Relaxed structures from a DFT study of interstitial O near the interface of Al2O3 on Al0.25Ga0.75N(0001)

They can include metastable forms and reference structures, such as a clean host or a free molecule. Learned potentials proposed many of the starting structures, and made any amorphous part.

A periodic cell (Al71Ga56H4N75O80, charge +2), relaxed in r2SCAN:
286
Lattice="11.4785 0 0 -0.4415 11.47 0 -0.3357 -0.4538 23.5157" pbc="T T T"
N 3.489 0.892 0.019
N 2.528 4.002 0.123
N 10.934 4.794 0.099
N 7.832 5.494 0.08
N 0.79 10.095 0.06
N 0.351 1.683 0.197
N 8.71 2.402 0.164
N 4.698 6.289 0.211
N 6.909 8.585 0.184
N 3.937 9.331 0.249
N 6.521 0.153 0.325
N 1.723 7.082 0.272
N 10.031 7.846 0.319
N 9.101 10.924 0.334
N 5.596 3.168 0.368
Ga 2.178 2.179 0.723
Ga 10.472 3.008 0.737
Ga 7.387 3.733 0.738
Al 5.155 1.404 0.79
Ga 4.289 4.491 0.802
Ga 1.202 5.257 0.792
Ga 9.567 6.008 0.802
Ga 6.528 6.762 0.785
Al 3.471 7.58 0.841
Ga 0.344 8.355 0.844
Ga 2.552 10.62 0.753
Ga 10.946 11.338 0.802
Al 8.264 0.718 0.879
Ga 8.654 9.086 0.887
Al 5.655 9.825 0.859
N 5.148 1.372 2.72
N 2.145 2.169 2.697
N 10.499 2.975 2.696
N 7.397 3.73 2.737
N 1.224 5.304 2.748
N 6.509 6.792 2.74
N 3.385 7.558 2.729
N 5.648 9.885 2.746
N 2.536 10.665 2.722
N 8.214 0.69 2.757
N 4.298 4.493 2.764
N 9.601 6.018 2.759
N 0.383 8.308 2.792
N 8.708 9.078 2.805
N 10.931 11.372 2.756
Ga 0.355 1.711 3.323
Ga 5.623 3.183 3.327
Ga 2.521 3.976 3.347
Ga 3.857 9.359 3.344
Ga 9.126 10.884 3.345
Al 6.485 0.168 3.351
Al 3.415 0.921 3.355
Ga 8.736 2.466 3.364
Ga 10.937 4.753 3.375
Ga 7.829 5.515 3.369
Ga 4.739 6.293 3.361
Al 1.672 7.043 3.37
Ga 10.062 7.808 3.375
Ga 6.937 8.573 3.399
Ga 0.8 10.11 3.389
N 6.493 0.171 5.245
N 3.381 0.887 5.269
N 0.297 1.745 5.285
N 8.775 2.475 5.323
N 5.636 3.208 5.287
N 2.534 3.976 5.294
N 10.919 4.716 5.332
N 7.81 5.543 5.32
N 4.788 6.308 5.314
N 1.659 7.037 5.272
N 10.032 7.843 5.332
N 6.976 8.549 5.348
N 3.831 9.377 5.294
N 9.105 10.828 5.296
N 0.804 10.14 5.367
Ga 11.317 -0.072 5.786
Ga 8.245 0.685 5.911
Ga 5.153 1.424 5.906
Ga 2.086 2.194 5.944
Ga 7.405 3.733 5.922
Ga 4.31 4.501 5.89
Ga 1.214 5.255 5.946
Ga 9.605 6.032 5.925
Al 6.523 6.799 5.907
Ga 3.424 7.574 5.916
Ga 0.343 8.323 5.935
Al 8.716 9.074 5.909
Ga 5.626 9.855 5.907
Al 2.554 10.619 5.938
Al 10.494 2.979 5.958
N 11.007 0.205 7.703
N 4.276 4.489 7.829
N 6.539 6.791 7.795
N 8.751 9.076 7.812
N 2.688 10.554 7.832
N 8.216 0.731 7.874
N 5.133 1.443 7.855
N 2.058 2.246 7.91
N 10.484 2.987 7.867
N 7.436 3.702 7.874
N 1.257 5.206 7.92
N 9.617 6.039 7.866
N 3.451 7.604 7.872
N 0.373 8.264 7.888
N 5.639 9.86 7.857
Ga 5.627 3.227 8.439
Ga 4.773 6.277 8.418
Ga 6.973 8.579 8.446
O 0.694 -0.059 8.451
Ga 6.456 0.194 8.503
Ga 3.368 0.909 8.519
Al 8.752 2.462 8.462
Al 2.585 3.964 8.48
Ga 10.903 4.758 8.522
Ga 7.849 5.519 8.473
Ga 1.714 6.983 8.516
Ga 10.069 7.798 8.528
Al 3.952 9.336 8.482
Ga 9.009 10.852 8.501
Al 0.321 1.782 8.566
Ga 1.128 9.8 8.69
N 4.791 6.268 10.332
N 8.786 2.454 10.352
N 5.613 3.258 10.371
N 2.668 3.965 10.39
N 7.83 5.525 10.419
N 6.974 8.683 10.377
N 3.901 9.391 10.375
N 9.248 10.87 10.415
N 6.477 0.198 10.469
N 3.368 0.868 10.487
N 0.297 1.706 10.512
N 10.887 4.703 10.491
N 1.72 7 10.487
N 10.091 7.751 10.467
N 0.933 9.956 10.598
Ga 7.411 3.706 10.914
Ga 1.253 5.177 10.91
Ga 5.127 1.509 11.033
Al 4.398 4.552 10.984
Ga 6.522 6.846 10.972
Ga 3.521 7.577 10.988
Ga 8.781 9.093 11.015
Al 5.635 9.891 11.003
Ga 8.299 0.68 11.053
Ga 2.09 2.22 11.077
Al 10.46 2.94 11.067
Ga -0.007 -0.197 11.16
Ga 9.553 6.002 11.189
Ga 0.365 8.2 11.209
Al 2.616 10.578 11.162
H 8.38 0.596 12.592
O 7.354 3.349 12.741
O 4.778 4.771 12.732
O 1.191 4.982 12.738
O 6.619 7.338 12.728
O 5.368 9.891 12.736
O 4.741 2.028 12.843
O 3.888 7.462 12.788
O 9.088 8.96 12.83
O 10.412 2.986 12.884
O 2.629 10.781 12.936
O 1.873 2.413 12.992
O 9.023 6.109 13.01
O -0.225 10.732 12.978
O 0.252 7.858 13.082
Al 5.705 3.392 13.611
Al 8.173 7.645 13.57
Al 0.524 3.559 13.68
Al 5.338 8.272 13.706
Al 8.773 2.862 13.753
Al 4.007 6.009 13.812
Al 0.862 6.36 13.808
Al 4.203 10.715 13.835
Al 3.326 2.173 13.984
Al 10.592 9.194 13.968
Al 1.152 11.17 14.193
O 8.688 1.274 14.59
O -0.348 5.344 14.606
O 2.428 6.167 14.671
O 5.554 0.403 14.806
O 4.144 3.578 14.806
Al 9.357 5.709 14.795
O 6.978 8.562 14.757
O 5.122 6.76 14.922
O 4.263 9.294 14.872
O 3.091 0.706 15.001
O 9.626 7.607 14.99
O 0.43 0.806 15.061
O 6.697 2.919 15.073
O 9.046 3.953 15.062
O 0.75 9.663 15.127
O 9.478 10.194 15.121
Al 10.16 0.446 15.254
Al 7.049 1.096 15.43
O 0.873 3.355 15.414
O 7.556 5.87 15.494
Al 8.004 9.552 15.851
Al 6.523 7.234 16.012
Al 7.517 4.156 16.15
Al 4.515 0.755 16.329
Al -0.107 4.747 16.341
Al 2.359 6.367 16.434
O 7.275 11.028 16.411
Al 0.533 1.935 16.54
Al 4.345 3.889 16.544
Al 4.034 9.037 16.56
O 2.515 8.116 16.748
O 10.288 1.293 16.778
O 9.755 5.699 16.828
Al 0.991 9.133 16.781
O 0.743 6.151 16.888
Al 9.659 7.484 16.904
O 6.141 1.353 17.029
O 7.995 8.173 16.984
O 3.801 2.284 17.053
O 5.931 4.488 17.14
O 5.317 7.957 17.222
O 3.264 5.116 17.294
O 10.81 8.793 17.312
O 3.943 10.675 17.294
O -0.215 3.414 17.558
O 8.468 3.72 17.667
Al 7.152 0.304 17.928
O 1.517 1.324 17.984
Al 9.593 2.399 17.955
O 1.57 9.827 18.376
Al 9.072 5.266 18.554
O 8.459 1.135 18.671
Al 3.128 2.197 18.661
Al 5.892 4.619 18.926
O 9.72 7.125 18.876
Al 5.063 7.606 18.942
Al 10.26 9.214 18.984
Al 1.502 -0.085 19.126
O 5.887 10.729 19.092
O 2.091 3.586 19.202
Al 2.922 5.223 19.225
O 8.664 10.04 19.213
Al 4.069 10.59 19.207
O -0.647 10.934 19.202
Al 0.258 3.373 19.343
O 4.65 5.937 19.288
O 3.738 8.746 19.269
O 4.798 3.238 19.371
O 1.682 6.565 19.363
O 3.393 0.573 19.476
O 10.549 2.064 19.483
O 10.621 4.842 19.52
Al 1.941 8.372 19.526
Al 9.822 0.401 19.57
O 7.496 5.139 19.562
Al -0.185 6.584 19.699
Al 7.089 9.622 19.729
O 6.49 8.023 19.81
O 0.114 8.441 19.958
O 1.588 -0.32 21.031
Al 5.184 2.889 21.084
O 0.546 3.525 21.223
O 3.043 5.034 21.152
O 3.98 10.542 21.186
O 9.245 0.538 21.297
O 6.622 1.981 21.318
O 2.04 8.599 21.346
O 5.755 4.628 21.45
O 3.494 2.249 21.468
O 8.892 3.755 21.462
Al 7.556 5.037 21.501
O 10.808 6.292 21.462
O 7.211 9.679 21.504
Al 3.204 0.396 21.551
O 7.996 6.826 21.609
O 4.809 7.547 21.599
O 10 9.201 21.617
Al 0.465 9.526 21.622
Al 10.57 4.463 21.688
Al 6.609 7.99 21.747
Al 8.289 2.037 21.784
Al 2.243 3.564 21.755
Al 4.451 5.804 21.857
Al 3.664 8.927 21.894
Al 9.611 7.459 22.004
Al 8.725 10.398 22.027
H 0.014 1.204 22.69
H 6.191 -0.305 22.814
H 1.348 6.656 22.767

A periodic cell (Al71Ga56H4N75O80, charge +2), relaxed in r2SCAN:
286
Lattice="11.4785 0 0 -0.4415 11.47 0 -0.3357 -0.4538 23.5157" pbc="T T T"
N 3.505 0.891 0.017
N 0.799 10.092 0.05
N 2.539 4.003 0.119
N 10.94 4.79 0.092
N 7.844 5.491 0.074
N 0.365 1.682 0.194
N 8.724 2.397 0.166
N 4.714 6.294 0.2
N 6.925 8.587 0.183
N 3.955 9.331 0.24
N 6.546 0.151 0.323
N 5.613 3.17 0.339
N 1.736 7.088 0.257
N 10.039 7.844 0.318
N 9.116 10.922 0.33
Ga 2.19 2.178 0.715
Ga 10.485 3.005 0.739
Ga 7.402 3.731 0.741
Ga 2.563 10.614 0.736
Al 5.182 1.406 0.77
Ga 4.314 4.492 0.773
Ga 1.207 5.266 0.768
Ga 9.577 6.005 0.801
Ga 6.547 6.764 0.779
Al 3.484 7.582 0.83
Ga 0.352 8.355 0.837
Ga 10.958 11.336 0.795
Al 8.288 0.713 0.891
Ga 8.67 9.091 0.896
Al 5.671 9.826 0.856
N 5.185 1.369 2.699
N 2.164 2.171 2.702
N 10.522 2.968 2.701
N 7.422 3.725 2.737
N 4.333 4.499 2.738
N 1.226 5.319 2.724
N 6.534 6.798 2.734
N 3.399 7.559 2.719
N 5.665 9.887 2.745
N 2.55 10.654 2.699
N 10.951 11.368 2.743
N 8.248 0.68 2.771
N 9.617 6.012 2.76
N 0.392 8.311 2.781
N 8.73 9.088 2.814
Al 3.456 0.903 3.302
Ga 0.361 1.689 3.324
Ga 5.648 3.179 3.313
Ga 2.545 4.013 3.27
Ga 4.763 6.305 3.344
Ga 3.872 9.361 3.335
Al 6.518 0.166 3.354
Ga 8.756 2.462 3.373
Ga 10.951 4.746 3.373
Ga 7.844 5.512 3.368
Al 1.681 7.054 3.356
Ga 10.073 7.804 3.374
Ga 6.959 8.579 3.399
Ga 0.809 10.112 3.386
Ga 9.17 10.883 3.39
N 3.431 0.863 5.21
N 2.573 4.056 5.212
N 6.528 0.173 5.255
N 0.335 1.715 5.308
N 8.805 2.467 5.335
N 5.65 3.205 5.283
N 10.939 4.694 5.342
N 7.82 5.539 5.321
N 4.813 6.334 5.297
N 1.665 7.051 5.256
N 10.037 7.829 5.33
N 6.995 8.564 5.35
N 3.844 9.384 5.29
N 0.825 10.129 5.341
N 9.179 10.834 5.347
Ga 2.162 2.229 5.675
Ga 8.293 0.67 5.928
Ga 5.176 1.42 5.895
Ga 7.424 3.727 5.916
Ga 4.349 4.531 5.859
Ga 1.223 5.279 5.927
Ga 9.616 6.018 5.922
Al 6.546 6.813 5.9
Ga 3.43 7.58 5.899
Ga 0.344 8.329 5.928
Al 8.737 9.076 5.921
Ga 5.635 9.857 5.911
Al 2.552 10.615 5.911
Ga 11.391 -0.09 5.965
Al 10.531 2.949 5.963
N 2.347 2.659 7.531
N 4.339 4.561 7.81
N 6.556 6.811 7.789
N 8.737 9.062 7.82
N 2.564 10.535 7.82
N 11.348 -0.117 7.932
N 8.278 0.696 7.892
N 5.14 1.433 7.861
N 10.508 2.878 7.888
N 7.429 3.689 7.872
N 1.229 5.3 7.91
N 9.62 5.989 7.866
N 3.433 7.604 7.855
N 0.327 8.324 7.88
N 5.581 9.866 7.865
O 1.861 1.671 8.364
Ga 5.617 3.234 8.446
Ga 4.799 6.345 8.417
Ga 6.515 0.174 8.51
Al 8.723 2.445 8.474
Al 2.64 4.222 8.486
Ga 10.913 4.714 8.524
Ga 7.843 5.514 8.472
Ga 1.664 7.101 8.516
Ga 10.05 7.773 8.512
Ga 6.958 8.609 8.45
Al 3.865 9.325 8.473
Ga 9.135 10.822 8.514
Ga 3.551 0.686 8.636
Ga 0.782 10.078 8.557
Al 0.079 1.552 8.71
N 4.76 6.272 10.33
N 8.764 2.453 10.358
N 5.592 3.259 10.376
N 2.639 3.973 10.358
N 7.806 5.528 10.418
N 6.923 8.683 10.379
N 3.844 9.398 10.367
N 6.45 0.193 10.468
N 3.382 0.854 10.544
N 10.87 4.681 10.491
N 1.685 7.027 10.483
N 10.053 7.747 10.456
N 0.832 10.039 10.518
N 9.187 10.859 10.459
N 0.231 1.641 10.592
Ga 7.395 3.712 10.922
Ga 1.221 5.201 10.904
Al 4.38 4.554 10.989
Ga 6.496 6.849 10.975
Ga 3.486 7.583 10.991
Ga 8.729 9.08 11.023
Al 5.583 9.892 11.002
Ga 8.267 0.668 11.081
Ga 5.14 1.51 11.072
Ga 2.056 2.21 11.05
Al 10.423 2.934 11.101
Ga 9.532 6.003 11.186
Ga 0.325 8.244 11.164
Al 2.535 10.553 11.155
Ga -0.54 11.242 11.25
H 8.29 0.664 12.615
O 7.337 3.365 12.749
O 4.751 4.768 12.733
O 1.186 4.996 12.726
O 6.587 7.332 12.733
O 5.316 9.896 12.735
O 3.864 7.461 12.787
O 9.055 8.94 12.837
O 4.738 2.026 12.862
O 10.393 2.995 12.904
O 2.568 10.737 12.931
O 1.868 2.435 12.971
O 9.007 6.101 13.01
O -0.265 10.696 13.025
O 0.233 7.866 13.053
Al 5.693 3.397 13.625
Al 8.141 7.628 13.574
Al 0.512 3.579 13.682
Al 5.31 8.281 13.71
Al 8.749 2.854 13.771
Al 3.988 6.012 13.813
Al 0.85 6.377 13.794
Al 4.152 10.725 13.848
Al 3.307 2.176 13.983
Al 10.558 9.157 13.985
Al 1.134 11.132 14.207
O 8.691 1.274 14.622
O -0.348 5.338 14.595
O 2.409 6.17 14.67
O 5.557 0.389 14.811
O 4.137 3.574 14.81
Al 9.354 5.705 14.794
O 6.958 8.559 14.761
O 5.101 6.76 14.925
O 4.234 9.295 14.877
O 3.107 0.677 14.972
O 9.632 7.6 14.99
O 0.437 0.79 15.074
O 6.698 2.914 15.075
O 9.043 3.953 15.069
O 0.745 9.631 15.142
O 9.465 10.182 15.137
Al 10.161 0.433 15.269
Al 7.049 1.085 15.437
O 0.873 3.348 15.409
O 7.546 5.87 15.481
Al 7.987 9.545 15.859
Al 6.51 7.227 16.012
Al 7.516 4.156 16.154
Al 4.523 0.747 16.332
Al -0.112 4.743 16.338
Al 2.352 6.36 16.435
O 7.264 11.019 16.424
Al 0.534 1.929 16.545
Al 4.344 3.883 16.55
Al 4.026 9.032 16.568
O 10.297 1.28 16.791
O 9.749 5.695 16.822
O 2.513 8.104 16.765
Al 0.987 9.116 16.795
O 0.735 6.147 16.889
Al 9.656 7.479 16.912
O 6.141 1.354 17.034
O 3.796 2.274 17.047
O 7.988 8.158 16.982
O 5.93 4.485 17.143
O 5.314 7.955 17.223
O 3.262 5.111 17.293
O 10.804 8.787 17.322
O 3.943 10.672 17.298
O -0.213 3.411 17.555
O 8.469 3.716 17.669
Al 7.151 0.306 17.937
O 1.52 1.321 17.987
Al 9.594 2.395 17.957
O 1.571 9.822 18.38
Al 9.073 5.261 18.557
O 8.46 1.136 18.675
Al 3.135 2.193 18.664
Al 5.896 4.613 18.933
O 9.72 7.114 18.876
Al 5.068 7.603 18.945
Al 10.262 9.213 18.993
Al 1.507 -0.088 19.128
O 5.888 10.728 19.097
O 2.096 3.582 19.2
Al 2.925 5.219 19.225
O 8.666 10.039 19.206
Al 4.072 10.587 19.21
O -0.642 10.93 19.21
Al 0.263 3.368 19.341
O 4.653 5.933 19.287
O 3.743 8.743 19.271
O 4.801 3.23 19.372
O 1.685 6.56 19.361
O 3.397 0.568 19.475
O 10.554 2.061 19.483
O 10.625 4.835 19.517
Al 1.946 8.366 19.526
Al 9.827 0.399 19.57
O 7.5 5.136 19.562
Al -0.182 6.578 19.698
Al 7.093 9.621 19.727
O 6.499 8.021 19.805
O 0.119 8.433 19.958
O 1.596 -0.323 21.031
Al 5.191 2.883 21.092
O 3.048 5.032 21.15
O 0.552 3.522 21.22
O 3.986 10.541 21.183
O 9.253 0.534 21.296
O 6.631 1.974 21.313
O 2.048 8.595 21.344
O 5.762 4.625 21.44
Al 3.21 0.394 21.548
O 3.495 2.245 21.461
O 8.897 3.749 21.459
Al 7.563 5.034 21.506
O 10.812 6.286 21.459
O 7.217 9.679 21.501
O 8.003 6.824 21.605
O 4.821 7.547 21.591
O 10.003 9.197 21.609
Al 0.471 9.522 21.618
Al 2.249 3.561 21.75
Al 10.573 4.457 21.682
Al 6.62 7.989 21.747
Al 8.296 2.032 21.787
Al 4.462 5.804 21.846
Al 3.675 8.925 21.887
Al 9.617 7.455 22.004
Al 8.732 10.395 22.026
H 0.026 1.207 22.688
H 6.232 -0.312 22.812
H 1.363 6.67 22.752

A periodic cell (Al71Ga56H4N75O80, charge +2), relaxed in r2SCAN:
286
Lattice="11.4785 0 0 -0.4415 11.47 0 -0.3357 -0.4538 23.5157" pbc="T T T"
N 3.501 0.895 0.02
N 0.797 10.096 0.05
N 2.536 4.005 0.122
N 10.936 4.795 0.088
N 7.84 5.494 0.074
N 0.362 1.687 0.197
N 8.719 2.4 0.164
N 4.711 6.298 0.198
N 6.922 8.591 0.184
N 3.952 9.335 0.242
N 6.542 0.155 0.325
N 5.609 3.171 0.336
N 1.733 7.093 0.256
N 10.037 7.849 0.318
N 9.112 10.926 0.329
Ga 2.187 2.18 0.717
Ga 10.478 3.011 0.733
Ga 7.397 3.734 0.74
Ga 2.56 10.617 0.739
Al 5.178 1.41 0.772
Ga 4.315 4.496 0.769
Ga 1.202 5.272 0.762
Ga 9.573 6.01 0.799
Ga 6.544 6.768 0.779
Al 3.482 7.585 0.83
Ga 0.349 8.359 0.837
Ga 10.954 11.337 0.792
Al 8.284 0.717 0.891
Ga 8.667 9.095 0.896
Al 5.668 9.83 0.857
N 5.179 1.373 2.705
N 2.158 2.176 2.714
N 10.512 2.977 2.694
N 7.417 3.73 2.737
N 4.333 4.507 2.735
N 1.22 5.328 2.719
N 6.531 6.803 2.735
N 3.397 7.564 2.719
N 5.662 9.891 2.747
N 2.547 10.66 2.704
N 10.946 11.369 2.739
N 8.243 0.684 2.772
N 9.613 6.018 2.758
N 0.389 8.316 2.781
N 8.727 9.093 2.814
Al 3.454 0.905 3.305
Ga 0.338 1.692 3.309
Ga 5.645 3.185 3.314
Ga 2.544 4.029 3.251
Ga 4.762 6.311 3.345
Ga 3.871 9.365 3.338
Al 6.514 0.17 3.357
Ga 8.748 2.468 3.372
Ga 10.946 4.752 3.369
Ga 7.841 5.517 3.368
Al 1.678 7.061 3.355
Ga 10.071 7.809 3.374
Ga 6.956 8.584 3.401
Ga 0.806 10.117 3.387
Ga 9.165 10.887 3.391
N 3.417 0.88 5.233
N 2.572 4.064 5.198
N 6.523 0.178 5.258
N 0.319 1.722 5.296
N 8.799 2.472 5.334
N 5.646 3.21 5.283
N 10.937 4.7 5.339
N 7.819 5.543 5.321
N 4.812 6.336 5.299
N 1.666 7.057 5.256
N 10.037 7.835 5.329
N 3.843 9.391 5.291
N 0.824 10.134 5.341
N 9.179 10.84 5.349
N 6.995 8.569 5.352
Ga 2.131 2.245 5.569
Ga 8.29 0.674 5.931
Ga 5.177 1.427 5.907
Ga 7.422 3.732 5.918
Ga 4.349 4.534 5.862
Ga 1.218 5.288 5.926
Ga 9.614 6.024 5.922
Al 6.546 6.817 5.903
Ga 3.432 7.586 5.903
Ga 0.343 8.334 5.93
Al 8.739 9.082 5.922
Ga 5.635 9.862 5.917
Al 2.548 10.615 5.926
Ga -0.086 -0.085 5.963
Al 10.521 2.957 5.963
O 2.265 2.77 7.449
N 4.33 4.555 7.81
N 6.561 6.814 7.791
N 8.748 9.073 7.82
N 2.57 10.512 7.828
N -0.104 -0.107 7.932
N 8.281 0.698 7.894
N 5.136 1.43 7.865
N 10.502 2.886 7.883
N 7.428 3.691 7.873
N 1.235 5.299 7.91
N 9.623 5.994 7.865
N 3.44 7.601 7.859
N 0.331 8.323 7.88
N 5.587 9.866 7.869
N 1.931 1.749 8.301
Ga 5.619 3.229 8.447
Ga 4.804 6.337 8.418
Ga 6.507 0.18 8.513
Al 8.726 2.448 8.474
Al 2.641 4.231 8.484
Ga 10.912 4.716 8.523
Ga 7.845 5.515 8.473
Ga 1.67 7.102 8.515
Ga 10.054 7.777 8.514
Ga 6.965 8.613 8.452
Al 3.875 9.324 8.482
Ga 9.141 10.835 8.516
Ga 3.511 0.714 8.626
Ga 0.794 10.073 8.562
Al 0.114 1.579 8.702
N 2.644 3.968 10.347
N 4.767 6.268 10.331
N 8.77 2.455 10.357
N 5.597 3.254 10.377
N 7.81 5.526 10.419
N 6.932 8.682 10.381
N 3.854 9.39 10.375
N 6.461 0.191 10.473
N 10.874 4.681 10.489
N 1.691 7.023 10.482
N 10.058 7.746 10.457
N 0.84 10.033 10.522
N 9.201 10.859 10.457
N 3.391 0.839 10.565
N 0.241 1.64 10.596
Ga 7.399 3.71 10.923
Ga 1.224 5.198 10.903
Al 4.389 4.551 10.988
Ga 6.501 6.85 10.975
Ga 3.494 7.577 10.993
Ga 8.737 9.081 11.022
Al 5.592 9.89 11.006
Ga 8.276 0.669 11.078
Ga 5.144 1.503 11.074
Ga 2.067 2.2 11.051
Al 10.43 2.933 11.099
Ga 9.536 6.003 11.186
Ga 0.331 8.241 11.166
Al 2.545 10.545 11.162
Ga -0.528 11.243 11.249
H 8.323 0.666 12.612
O 4.754 4.765 12.732
O 1.192 4.995 12.724
O 6.591 7.328 12.735
O 5.323 9.892 12.739
O 7.342 3.362 12.75
O 3.866 7.456 12.79
O 9.059 8.941 12.837
O 4.743 2.026 12.865
O 10.398 2.995 12.903
O 2.571 10.725 12.941
O 1.874 2.438 12.972
O 9.01 6.1 13.01
O -0.26 10.696 13.026
O 0.237 7.865 13.053
Al 5.697 3.396 13.626
Al 8.144 7.628 13.574
Al 0.517 3.578 13.681
Al 5.313 8.275 13.711
Al 8.754 2.852 13.77
Al 3.99 6.006 13.816
Al 0.854 6.376 13.794
Al 4.157 10.718 13.849
Al 3.312 2.177 13.985
Al 10.561 9.157 13.985
Al 1.138 11.13 14.21
O 8.691 1.272 14.621
O -0.344 5.338 14.595
O 2.411 6.168 14.672
O 5.557 0.387 14.812
O 4.138 3.579 14.811
Al 9.356 5.704 14.794
O 6.961 8.556 14.762
O 5.105 6.754 14.927
O 4.239 9.289 14.88
O 3.106 0.681 14.976
O 9.634 7.599 14.991
O 0.439 0.79 15.074
O 6.698 2.914 15.077
O 9.045 3.951 15.069
O 0.746 9.631 15.144
O 9.466 10.181 15.137
Al 10.162 0.432 15.269
Al 7.049 1.084 15.437
O 0.874 3.348 15.41
O 7.549 5.868 15.484
Al 7.988 9.544 15.86
Al 6.512 7.225 16.014
Al 7.517 4.155 16.155
Al 4.522 0.748 16.332
Al -0.11 4.742 16.338
Al 2.353 6.36 16.437
O 7.265 11.019 16.424
Al 0.535 1.929 16.545
Al 4.345 3.885 16.551
Al 4.028 9.031 16.57
O 10.298 1.281 16.791
O 9.751 5.694 16.822
O 2.514 8.104 16.767
Al 0.988 9.116 16.797
O 0.736 6.146 16.891
Al 9.657 7.479 16.912
O 6.141 1.353 17.035
O 3.797 2.276 17.048
O 7.99 8.158 16.983
O 5.931 4.486 17.146
O 5.315 7.953 17.225
O 3.263 5.112 17.296
O 10.805 8.787 17.323
O 3.943 10.672 17.299
O -0.212 3.411 17.556
O 8.47 3.717 17.67
Al 7.151 0.306 17.937
O 1.521 1.323 17.988
Al 9.595 2.396 17.957
O 1.571 9.824 18.381
Al 9.073 5.262 18.557
O 8.461 1.136 18.674
Al 3.137 2.196 18.666
Al 5.895 4.614 18.936
O 9.72 7.114 18.876
Al 5.067 7.603 18.947
Al 10.262 9.215 18.993
Al 1.507 -0.086 19.128
O 5.888 10.728 19.097
O 2.095 3.583 19.201
Al 2.924 5.22 19.226
O 8.666 10.04 19.207
Al 4.072 10.589 19.211
O -0.643 10.931 19.209
Al 0.263 3.368 19.342
O 4.651 5.935 19.292
O 3.743 8.745 19.273
O 4.797 3.232 19.374
O 1.684 6.561 19.363
O 3.397 0.57 19.476
O 10.553 2.062 19.483
O 10.624 4.835 19.521
Al 1.946 8.367 19.527
Al 9.826 0.4 19.57
O 7.5 5.138 19.563
Al -0.183 6.58 19.698
Al 7.093 9.622 19.727
O 6.498 8.021 19.806
O 0.117 8.435 19.959
O 1.594 -0.32 21.032
Al 5.188 2.884 21.095
O 0.55 3.522 21.222
O 3.046 5.033 21.152
O 3.984 10.545 21.186
O 9.251 0.537 21.295
O 6.628 1.974 21.309
O 2.047 8.598 21.345
O 5.76 4.627 21.44
Al 3.208 0.397 21.549
O 3.491 2.246 21.462
O 8.893 3.75 21.458
Al 7.561 5.036 21.506
O 10.81 6.29 21.459
O 7.215 9.682 21.501
O 8.001 6.827 21.607
O 4.819 7.551 21.592
O 10.002 9.2 21.61
Al 0.469 9.525 21.618
Al 10.569 4.46 21.677
Al 6.618 7.992 21.748
Al 8.291 2.034 21.785
Al 2.246 3.562 21.751
Al 4.46 5.808 21.844
Al 3.673 8.928 21.888
Al 9.615 7.458 22.004
Al 8.729 10.398 22.025
H 0.027 1.212 22.69
H 6.226 -0.307 22.814
H 1.362 6.677 22.75
